Simulation summary

With GGA-PBEsol, we obtain for Li2AgBiI6 [R3, rhombohedral] a B_0 of 17 GPa.
Calculations on ordered Hg0.5Zn0.5S [Pmc21, orthorhombic] with GGA-PBEsol yield a B_0 of 68 GPa.
With BEEF-vdW, we obtain for RbY2TlS4 [P-6m2, hexagonal] a B_0 of 42 GPa.
Calculations on YZnNiGe2 [I-4m2, tetragonal] with GGA-PBEsol yield a B_0 of 114 GPa.
Calculations on Cd2Ga2O5 [R3m, rhombohedral] with MACE-MPA-0 (machine-learned potential) yield a B_0 of 128 GPa.
Calculations on MgTiPtPd [F-43m] with HSE yield a B_0 of 156 GPa.
With PET-OMat-S (machine-learned potential), we obtain for SrLaAgCu [F-43m, cubic] a B_0 of 42 GPa.
Calculations on BaTa2O6 (barium metatantalate) [P-31m, trigonal] with r²SCAN yield a B_0 of 98 GPa.
Calculations on RbMg4Sb3 [P4/mmm, tetragonal] with PET-MAD-S 1.6+D3(BJ) (machine-learned potential) yield a B_0 of 26 GPa.
With HSE, we obtain for TiRu2PtAl2 [Cmmm, orthorhombic] a B_0 of 230 GPa.
With GGA-PBEsol, we obtain for Ba2Ir2CoRhB4 [C222] (remark: doubtful: it relaxed to a cell whose proportions differ from the given one's by over 8%) a B_0 of 106 GPa.
With MACE-MPA-0 (machine-learned potential), we obtain for Ba2AuAs [R3m, rhombohedral] a B_0 of 23 GPa.